When $\mathrm{P_{Se}}$ (2-fold site) in Sb$_2$Se$_3$ (antimony(III) selenide) (Pnma) (1 in 24) is calculated with r2SCAN+rVV10 (remark: doubtful: it includes the strain energy of another functional's geometry), the ΔE$_{sub}$ is 1.67 eV.